1. Pt2ZrGe (Cmcm): r2SCAN platinum electric field gradient (V$_{zz}$) 8.74 ×10²¹ V/m², EFG asymmetry parameter η at the Pt site 0.87
2. La$_{6}$Pb$_{2}$C (Fm$\bar{3}$m, no. 225): r2SCAN lanthanum electric field gradient (V$_{zz}$) -8.24 ×10²¹ V/m², EFG asymmetry parameter η at the La site 0.02, La quadrupolar coupling constant C$_{Q}$ (absolute value) 41.0 MHz, frequency of the uppermost La NQR line 8.79 MHz, carbon electric field gradient (V$_{zz}$) -0.10 ×10²¹ V/m², EFG asymmetry parameter η at the C site 0.00
3. Ba$_{6}$Ir$_{2}$Au (P$\bar{3}$1m, no. 162): r2SCAN iridium electric field gradient (V$_{zz}$) -4.42 ×10²¹ V/m², EFG asymmetry parameter η at the Ir site 0.00
4. MgPtAl (Pnma): r2SCAN platinum electric field gradient (V$_{zz}$) 12.1 ×10²¹ V/m², EFG asymmetry parameter η at the Pt site 0.62
5. Zr$_{3}$AuO (Cmcm, no. 63): r2SCAN gold electric field gradient (V$_{zz}$) 34.5 ×10²¹ V/m², EFG asymmetry parameter η at the Au site 0.35, Au quadrupolar coupling constant C$_{Q}$ (absolute value) 456 MHz, frequency of the uppermost Au NQR line 233 MHz, EFG asymmetry parameter η at the O site 0.09
6. Sr$_{2}$Pt$_{2}$Sb (Immm, no. 71): r2SCAN+rVV10 platinum electric field gradient (V$_{zz}$) 36.4 ×10²¹ V/m², EFG asymmetry parameter η at the Pt site 0.48
7. NaSm$_{2}$IrO$_{6}$ (P2$_{1}$/c, no. 14): r2SCAN iridium electric field gradient (V$_{zz}$) 28.6 ×10²¹ V/m², EFG asymmetry parameter η at the Ir site 0.20
8. LaFeIrO6 (P312): r2SCAN+U iridium electric field gradient (V$_{zz}$) 1.44 ×10²¹ V/m², EFG asymmetry parameter η at the Ir site 0.00, Ir quadrupolar coupling constant C$_{Q}$ (absolute value) 28.4 MHz, frequency of the uppermost Ir NQR line 14.2 MHz
9. ScFePt$_{2}$ (P4/mmm, no. 123): r2SCAN platinum electric field gradient (V$_{zz}$) 15.6 ×10²¹ V/m², EFG asymmetry parameter η at the Pt site 0.55
10. YIrIn$_{2}$ (Cmcm, no. 63): r2SCAN iridium electric field gradient (V$_{zz}$) -6.45 ×10²¹ V/m², EFG asymmetry parameter η at the Ir site 0.73, Ir quadrupolar coupling constant C$_{Q}$ (absolute value) 127 MHz, frequency of the uppermost Ir NQR line 69.0 MHz
11. Ni$_{2}$IrSe$_{6}$ (C2/m, no. 12): r2SCAN+rVV10 iridium electric field gradient (V$_{zz}$) 11.2 ×10²¹ V/m², EFG asymmetry parameter η at the Ir site 0.17
12. Sr$_{2}$Pd$_{4}$AuGe$_{3}$ (P$\bar{4}$m2, no. 115): r2SCAN gold electric field gradient (V$_{zz}$) 7.55 ×10²¹ V/m², EFG asymmetry parameter η at the Au site 0.00
13. Lu$_{3}$Ir$_{2}$Hg (P4/mmm, no. 123): r2SCAN iridium electric field gradient (V$_{zz}$) -2.10 ×10²¹ V/m², EFG asymmetry parameter η at the Ir site 0.00, Ir quadrupolar coupling constant C$_{Q}$ (absolute value) 41.4 MHz, frequency of the uppermost Ir NQR line 20.7 MHz, mercury electric field gradient (V$_{zz}$) 3.56 ×10²¹ V/m², EFG asymmetry parameter η at the Hg site 0.00
14. Ni5Pt (P4/mmm): r2SCAN platinum electric field gradient (V$_{zz}$) 8.76 ×10²¹ V/m², EFG asymmetry parameter η at the Pt site 0.00
15. La$_{6}$RuIr$_{2}$Au (R3, no. 146): r2SCAN gold electric field gradient (V$_{zz}$) -12.2 ×10²¹ V/m², EFG asymmetry parameter η at the Au site 0.00
16. Hg$_{2}$SnGeAs$_{4}$ (I$\bar{4}$, no. 82): r2SCAN+rVV10 germanium electric field gradient (V$_{zz}$) 0.12 ×10²¹ V/m², Ge quadrupolar coupling constant C$_{Q}$ (absolute value) 0.583 MHz, frequency of the uppermost Ge NQR line 0.097 MHz